When an In atom (neighbours O at 2.03, 2.11, 2.12, 2.28 and 2.32 Å; nearest metal Ga at 2.98 Å; 2.58 Å from the defect) at an O vacancy (charge +2; the missing O was bonded to 2 In and 2 Zn; nearest metals In at 2.0 Å, Zn at 2.5 Å, In at 2.6 Å, Zn at 3.1 Å and Zn at 3.3 Å) in amorphous InGaZnO4 of low density (5.53 g/cm³) is calculated with LAK ΔSCF on r²SCAN geometries (remark: not checked against measurements; a learned potential made the glass; includes a lasting rearrangement of the glass; without the cell's charged background, about 0.2 eV higher per unit of positive charge), the core-level In 3d binding-energy shift (relative to its element's mean in the defect-free film) is 0.63 eV.